We ran DFT-HSE06 on Zn2Ta2VO8 in C2/c and found that its calculated band gap is 2.42 eV.
When the Be(i) defect in yttrium carbodiimide (Y2(CN2)3) in C2/m is calculated with DFT-r2SCAN, the binding energy of one added Be atom is -1.84 eV, the volume that one added Be atom takes up is 2.5 Å³ and the change of the cell's net moment with one Be atom added is 0.00 μB.
When Nd3AgSiS7 in P63 is calculated with r2SCAN+rVV10, the bulk modulus is 75 GPa.
When Sb2AsS2 in C2/m is calculated with r2SCAN+D4, the exfoliation energy is 28.7 meV/Å².
We ran r2SCAN, against HSE06's band edges on the H(i) defect in AgCu2AsS4 in I-42m and found that its defect's donor level, below the conduction-band bottom is 0.53 eV, its defect's deepest level, from the nearer band edge is 0.53 eV, its defect's acceptor level, above the valence-band top is 0.66 eV and its formation energy of interstitial H⁺ at the valence-band top is 1.03 eV.
When the (114) Y2ZrCo2 surface in Immm is calculated with DFT-r2SCAN, the surface energy is 1.30 J/m2.
We ran DFT-r2SCAN on Ni7PdSi8 in P-1 and found that its elongation of the equilibrium shape is 1.11, its flatness of the equilibrium shape is 1.05, its mean surface energy of the equilibrium shape is 1.73 J/m², its formation energy of a 5 nm particle is -0.295 eV per atom and its sphericity of the equilibrium shape is 0.95.
When the (30-31) BaFe2Al9 surface in P6/mmm is calculated with DFT-r2SCAN, the work function is 3.68 eV.
We ran RPA on RPBE's orbitals, for r2SCAN's lowest face on Ni4Si in I4/m and found that its surface energy by the RPA is 2.11 J/m².
When La3AgSn3 in C2/m is calculated with DFT-r2SCAN, the density is 7.02 g/cm³, the energy above competing phases is 27 meV/atom, the cohesive energy is 4.28 eV/atom and the states at Fermi level is 0.46 per eV per atom.
We ran DFT-r2SCAN on the (131) ZnTi5N6 surface in C2/m and found that its surface energy is 1.34 J/m2.
We ran r2SCAN, against HSE06's band edges on the O(i) defect in ordered In0.125Ga0.875As in F-43m and found that its defect's acceptor level, above the valence-band top is 1.02 eV and its defect's deepest level, from the nearer band edge is 0.03 eV.
When Mg14ZnFeSi8O32 in P-1 is calculated with r2SCAN+U, the bulk modulus is 133 GPa.
When Hg2InBi5 in Cm is calculated with r2SCAN+rVV10, the volume is 30.1 Å³/atom.
When KNa3WO5 in C2/m is calculated with r2SCAN+rVV10, the magnetic moment is 0.00 μB/atom.
When the (001) Ca2Ni3Si2 surface in Pmma is calculated with the study of adsorption in HSE06+D4 (starting from r2SCAN's structures), the adsorption energy of H by HSE06+D4 is -0.81 eV, the adsorption energy of CO by HSE06+D4 is -1.22 eV and the adsorption energy of H less that of CO by HSE06+D4 is 0.42 eV.